Computed values

* rhombohedral Bi₃Ba₄F₁₇ (No. 148): PBE0 formation energy from the elements -3.29 eV per atom